In2GaPSb2 (space group I-4m2) was studied in DFT (r2SCAN), where its lattice parameter a equals 4.387 Å, its lattice constant c equals 18.57 Å, its calculated density equals 5.333 g/cm^3, its avg. NN distance r_NN equals 2.632 Å and its minimum interatomic distance equals 2.606 Å.
In3Ti2SnO6 (indium titanium tin oxide) (space group C2/m) was studied in hybrid DFT (HSE06) (remark: doubtful: the cell isn't fully relaxed), where its near-Fermi-level density of states (DOS, window half-width ≈ 0.4 eV) equals 0.151 states/eV per atom, its electron spin polarization in an energy window around E_F equals 52.72 %, its max. Γ phonon freq. (computed cell) equals 600.9 cm^-1, its largest local spin magnetic moment μ_spin equals 0.955 μ_B and its E_mix (ref. InSnO2 and InTiO2, both R-3m) equals -113.6 meV/atom.
Within hybrid DFT (HSE06), a neutral vacancy on the O sublattice (site 3 of 4) in V3SnO8 (vanadium tin oxide) (space group P2) (24-atom supercell, referenced to the pure elements) (remark: doubtful: it includes the strain energy of another functional's geometry) is found to have an E_form of 3.28 eV.
Mg3ZnCd2S3Se3 (space group Cm) was studied in DFT (r2SCAN), where its average volume per atom equals 24.7 Å^3/atom.
Within SevenNet-0 (machine-learned potential), a neutral vacancy on the Ge sublattice (3-fold site) in Y3Pt4Ge4 (yttrium platinum germanide) (space group C2/m) (33-atom supercell, referenced to the pure elements) is found to have an E_form of 1.43 eV.
the Pd-Ni compound PdNi3 (space group R-3m) was studied in DFT (r2SCAN), where its near-Fermi-level density of states (DOS, window half-width ≈ 0.2 eV) equals 1.174 states/eV per atom, its Fermi-surface average of v_F equals 3.144 10⁵ m/s, its electron spin polarization in an energy window around E_F equals -73.19 %, its isotropic shear modulus μ (Hill approximation) equals 86.93 GPa, its Hill-averaged Young's modulus equals 228.3 GPa and its c11 equals 338.1 GPa.
Within hybrid DFT (HSE06), Ba6MoW3O18 (space group R3) is found to have a calculated VBM–CBM gap of 4.67 eV.
Within DFT-PBEsol, the (11-20) surface of PdAuSnSb (palladium gold tin antimonide) (space group P3m1) (slab thickness = 6.3 Å) is found to have a near-Fermi-level density of states (DOS, window half-width ≈ 0.2 eV) of 0.666 states/eV per atom.
Within MACE-MPA-0 (machine-learned potential), BaSr3Cu2Si4O14 (space group Cm) is found to have a bulk modulus of 83 GPa.
Within SCAN+rVV10, Ta4SeS7 (space group R3m) is found to have an average volume per atom of 20.2 Å^3/atom.
Within DFT (r2SCAN), the Sr-Ca compound Sr8Ca (space group I4/mmm) is found to have an average volume per atom of 55.1 Å^3/atom.
The (1 1 0) surface of La-Cu compound La3Cu (space group P4/mmm) (slab thickness = 7.7 Å) was studied in r2SCAN+SOC, where its E_vac − E_F equals 2.76 eV.